Calculated properties

At the ωB97X-D3(BJ) level, the pre-reaction complex for the gas-phase abstraction reaction Ga(C2H5)3 + F → Ga(C2H4)(C2H5)2 + HF (doublet) shows an entropy at 298 K and 1 bar relative to the separated reactants of -103.5 J/(mol K), a Ga-F distance (additional bond between the two reactants) of 1.80 Å, a Ga-F Mayer bond order (additional bond between the two reactants) of 0.88, a total Hirshfeld charge on the first reactant's atoms of 0.35 e and a net spin population on the first reactant's atoms of 0.98.